- GaSeS [P-1]: DFT (LDA) lowest optical phonon frequency at Γ (imaginary shown as negative) 59.55 cm^-1
- monoclinic Cu2SiSeS2 [Cc]: DFT-PBEsol formation energy per atom -0.41 eV/atom
- CH3F2NOS [P-1], +2% biaxial strain in the (100) plane: MACE-MPA-0+D3(BJ) (machine-learned potential) (remark: doubtful: it relaxed to a cell whose proportions differ from the given one's by over 8%) mean atomic volume 12.7 A^3/atom
- AlB2-type titanium diboride [P6/mmm], +3.6% uniaxial strain along [11-20], other dimensions held: v2-sregTM average DOS within approximately ±0.2 eV of the Fermi level 0.136 states/eV per atom